DFT results

clean Pt(111), one impact of a neutral 4 eV Xe atom, polar angle of incidence 45°, impact parameters of 0.70 Å and 1.57 Å with respect to two first-layer Pt atoms, surface temperature 0 K, depth counted downward from the top host atom by r2SCAN molecular dynamics (remark: one trajectory, not a mean) => depth coordinate of the projectile at time 167.1 fs -1.94 Å, depth coordinate of the projectile at time 179.1 fs -1.98 Å, depth coordinate of the projectile at time 215.1 fs -2.33 Å, depth coordinate of the projectile at time 251.1 fs -2.79 Å, depth coordinate of the projectile at time 323.1 fs -3.76 Å, depth coordinate of the projectile at time 359.1 fs -4.23 Å
phenol adsorbed on Si(100)-(2×1), with one H on each dimer atom, intact molecule, surface coverage 0.85 nm^-2 by r2SCAN+rVV10 => d_min(H_ads···H_surf), nonbonded 1.99 Å
amorphous Si₃N₄ with 4.3×10¹⁴ cm⁻² NH₂ and 4.3×10¹⁴ cm⁻² NH, HfCl4 adsorbed on a full inhibitor layer of trichloro(propyl)silane (bound by Si(nPr)Cl3 + H* → SiC3H7Cl2* + HCl; 2.6 per nm²), 1.16 nm² supercell, gas pressure 10 Pa by transition-state theory on optB88-vdW//r2SCAN+rVV10 (remark: not checked against measurements; one patch of a glass that a learned potential made; the slab has a lower form; with estimated vibrations) => log10 of the equilibrium fractional coverage of the molecular (non-dissociated) precursor state at 250 °C, ignoring its reactions -6.9
gas-phase dissociation ZnEt(OSiH3)⁺ → ZnEt⁺ + SiH3O by ωB97M-V//ωB97X-D3(BJ) (remark: not checked against measurements) => E_diss at 0 K 2.10 eV
amorphous InGaZnO₄ quenched at 270 K/ps, Zn atom (neighbours O at 1.92, 2.07, 2.07, 2.09 and 2.12 Å; nearest metal Zn at 3.02 Å; 4.39 Å from the defect) at interstitial H (charge 0; as H on metal; nearest metals Zn at 1.8 Å, Ga at 2.0 Å, Zn at 2.7 Å, In at 3.1 Å and Ga at 3.1 Å) by LAK on r2SCAN geometries (remark: a learned potential made the glass; the structure isn't a minimum in HSE06; this form is never the stable one in HSE06) => l = 0 component of the spin population in the atom's PAW augmentation sphere -0.001 electrons, p-electron spin moment of the atom within its PAW sphere 0.001 electrons, d-orbital spin population in the atom's PAW sphere 0.007 electrons
CO adsorbed on Ru(0001) precovered with 5.9 N per nm², 1.02 nm² cell by rev-vdW-DF2 (remark: this method missed its lab check on clean surfaces) => adsorption energy E_ads (negative = bound) -1.93 eV, change in adsorbate binding energy from the clean surface (positive = weakened, negative = strengthened) 0.10 eV
amorphous HfO₂ surface with an OH density of 6.7 nm⁻², reaction O-H* + HfCp2Cl2 → O-Hf(C5H5)2Cl* + HCl (HfCp2Cl2 = dichlorobis(cyclopentadienyl)hafnium) at a full inhibitor layer of acetylacetone (enol) (bound by Hacac + OH* → C5H7O2* + H2O; 3.3 per nm²), less one molecule per cell,, 1.19 nm² of surface per supercell by r2SCAN+rVV10 (remark: not checked against measurements; a spectator ligand has slipped on or left its metal; one patch of a glass that a learned potential made) => energy of the separated products relative to the separated reactants 2.64 eV
adsorbed SiF₄ on Mo(321) by rev-vdW-DF2 => longest fluorine-silicon bond length in the adsorbate 1.59 Å
GaAs (F-43m), Mg on Ga's site at the As core of the 30° Shockley partial, Burgers vector 1/6⟨112⟩, line along ⟨110⟩, glide plane (111), core structure: glide set, with its core atoms paired along the line, one defect per 16.0 Å of line by HSE06 on r2SCAN geometries (remark: the same calculation in r2SCAN missed its lab check in Si; includes the potential of a charged line, which depends on the cell) => defect–dislocation interaction energy, attraction counted as positive, Fermi energy 0.12 eV above the valence band edge 0.58 eV, defect–dislocation interaction energy, attraction counted as positive, Fermi energy 0.93 eV above the valence band edge 0.58 eV
Pca2₁ ZrO₂ with 3.12% Ca on cation sites, compensated by vacancies on 1.56% of O sites, biaxially strained (-1%) (001) film, one Zr₃₁CaO₆₃ special quasi-random supercell, monodomain state, direction 1 the long axis and direction 3 the polar axis, with P measured from fluorite by r2SCAN+rVV10 (remark: not checked against measurements) => stiffness coefficient C44 85 GPa, stiffness coefficient C55 86 GPa, stiffness coefficient C66 123 GPa
amorphous SiO₂ surface with an OH density of 4.1 nm⁻², MoCl5 adsorbed on a full inhibitor layer of methanesulfonic acid (bound by MeSO3H + OH* → CH3SO3* + H2O; 3.4 per nm²), less one molecule per cell,, 1.45 nm² of surface per supercell by transition-state theory on rev-vdW-DF2//r2SCAN+rVV10 (remark: not checked against measurements; one patch of a glass that a learned potential made; the slab has a lower form; with estimated vibrations) => activation energy of non-dissociative desorption at 400 °C (Arrhenius) 0.77 eV, decadic logarithm of the molecular desorption rate constant in s⁻¹ at 250 °C 10.7, decadic logarithm of the molecular desorption rate constant in s⁻¹ at 400 °C 12.4
gaseous BH(PH3), name: hydrido(phosphine)boron by r2SCAN-D4//ωB97X-D3(BJ) (remark: not checked against measurements) => vertical ionization energy 7.52 eV, adiabatic ionisation potential (AIP) 7.26 eV, electron affinity at the fixed neutral geometry 0.01 eV, EA (adiabatic) 0.38 eV, anion VDE 0.55 eV